rev-vdW-DF2//r2SCAN+rVV10 run on OH-terminated amorphous SiO₂ (4.1 OH nm⁻²), reaction O-H* + MoO2Cl2 → O-MoO2Cl* + HCl at a full inhibitor layer of benzoic acid (bound by PhCOOH + OH* → C7H5O2* + H2O; 3.4 per nm²), less one molecule per cell,, 1.45 nm² supercell (remark: not checked against measurements; one patch of a glass that a learned potential made; the slab has a lower form) finished: transition-state energy relative to the separated reactants = 0.24 eV, activation energy Ea referenced to the adsorbed state = 1.03 eV, reaction energy before product desorption, relative to the separated reactants = 0.08 eV, ΔE_rxn (separated reactants → separated products) = 0.13 eV
optB88-vdW//r2SCAN+rVV10 run on clean (100)-oriented TiN surface, reaction Ru(EtCp)(NC4H4) → Ru(EtCp)* + NC4H4* (Ru(EtCp)(NC4H4) = (ethylcyclopentadienyl)(pyrrolyl)ruthenium) at a full inhibitor layer of acetic acid (bound by AcOH → C2H3O2* + ½ H2; 5.6 per nm²), 1.78 nm² supercell (remark: not checked against measurements; a surface atom is drawn up, over an unknown barrier; from a constrained structure, not a true saddle; its electronic state is in doubt; the inhibitors move aside, over an unknown barrier) finished: transition-state energy relative to the separated reactants = 5.11 eV, activation energy Ea referenced to the adsorbed state = 5.84 eV, shift of the transition-state energy by the inhibitor, inhibited less uninhibited surface, each at its best site = 5.70 eV
rev-vdW-DF2//r2SCAN+rVV10 run on clean W(110) surface, reaction TaCl5 → TaCl4* + Cl* at a full inhibitor layer of butanethiol (bound by BuSH → C4H9S* + ½ H2; 6.1 per nm²), 1.48 nm² supercell (remark: not checked against measurements; a higher saddle may lie on the way; an unconfirmed saddle; the inhibitors move aside, over an unknown barrier) finished: transition-state energy relative to the separated reactants = 2.42 eV, activation energy Ea referenced to the adsorbed state = 3.02 eV
rev-vdW-DF2//r2SCAN+rVV10 run on OH-terminated amorphous HfO₂ (6.7 OH nm⁻²), reaction [C2H5O]* + Hf(MeCp)2Me(OMe) → Me* + [C2H5O]Hf(MeCp)2(OMe) (Hf(MeCp)2Me(OMe) = methoxo(methyl)bis(methylcyclopentadienyl)hafnium) at a full inhibitor layer of ethanol (bound by EtOH + OH* → C2H5O* + H2O; 5.9 per nm²), 1.19 nm² supercell (remark: not checked against measurements; a higher saddle may lie on the way; one patch of a glass that a learned potential made) finished: transition-state energy relative to the separated reactants = 2.84 eV, activation energy Ea referenced to the adsorbed state = 3.56 eV
r2SCAN+rVV10 run on clean Cu(111) surface, reaction Ru(PhEt)(Et-chd) → Ru(PhEt)* + Et-chd* (Ru(PhEt)(Et-chd) = (1-ethyl-1,4-cyclohexadiene)(ethylbenzene)ruthenium) at a full inhibitor layer of acetic acid (bound by AcOH → C2H3O2* + ½ H2; 6.7 per nm²), less one molecule per cell,, 1.48 nm² supercell (remark: not checked against measurements; a surface atom is drawn up, over an unknown barrier; from a constrained structure, not a true saddle; the inhibitors move aside, over an unknown barrier) finished: transition-state energy relative to the separated reactants = 2.58 eV, activation energy Ea referenced to the adsorbed state = 3.33 eV, shift of the transition-state energy by the inhibitor, inhibited less uninhibited surface, each at its best site = 2.86 eV
optB88-vdW//r2SCAN+rVV10 run on bare Ru(0001), reaction Hf(NMe2)4 → C8H23HfN4* + H* (by C-H scission; Hf(NMe2)4 = tetrakis(dimethylamido)hafnium) at a full inhibitor layer of phenol (bound by phenol → C6H5O* + ½ H2; 2.5 per nm²), less one molecule per cell,, 1.57 nm² cell (remark: not checked against measurements; an unconfirmed saddle) finished: transition-state energy relative to the separated reactants = -0.47 eV, activation energy Ea referenced to the adsorbed state = 0.73 eV, shift of the transition-state energy by the inhibitor, inhibited less uninhibited surface, each at its best site = 2.25 eV
ωB97M-V//r2SCAN+rVV10 run on amorphous Si3N4 with 4.3 NH2 and 4.3 NH per nm², carrying the product of N-H* + CoCp2 → N-Co(C5H5)* + CpH, reaction Co(C5H5)* + H2 → CoH* + CpH, 1.16 nm² supercell (remark: not checked against measurements; its edge-sharing tetrahedra may be unusually reactive; one patch of a glass that a learned potential made; the precursor's own reaction is doubtful; the reference surface relaxed to a lower form; the slab has a lower form) finished: transition-state energy relative to the separated reactants = 0.69 eV, reaction energy before product desorption, relative to the separated reactants = 0.51 eV, ΔE_rxn (separated reactants → separated products) = 1.41 eV, energy of the separated products relative to the separated reactants, with surface annealing = 0.77 eV, gaseous product desorption energy = 0.90 eV
optB88-vdW//r2SCAN+rVV10 run on amorphous MoO₃ surface bearing 4.1 OH groups per square nanometer, a model of the native oxide on Mo metal, reaction MoCl5 → MoCl4* + Cl* at a full inhibitor layer of (dimethylamino)trimethylsilane (bound by SiMe3(NMe2) + H* → SiC3H9* + C2H7N; 2.7 per nm²), 1.46 nm² supercell (remark: not checked against measurements; from a constrained structure, not a true saddle; may be too low, as electrons probably enter the slab's coarsely sampled conduction band; one patch of a glass that a learned potential made) finished: transition-state energy relative to the separated reactants = 0.18 eV, activation energy Ea referenced to the adsorbed state = 1.04 eV, shift of the transition-state energy by the inhibitor, inhibited less uninhibited surface, each at its best site = 1.06 eV
ωB97M-V//r2SCAN+rVV10 run on a-Al₂O₃ at 7.2 OH nm⁻² with surface-bound O-Ru(EtCp)* from the Ru(EtCp)(dmpd) + O-H* ligand-exchange step with Hdmpd elimination, reaction Ru(EtCp)* + H2 → RuH* + EtCpH, 1.11 nm² supercell (remark: not checked against measurements; from a constrained structure, not a true saddle; one patch of a glass that a learned potential made; the reference surface relaxed to a lower form; the slab has a lower form) finished: transition-state energy relative to the separated reactants = 0.70 eV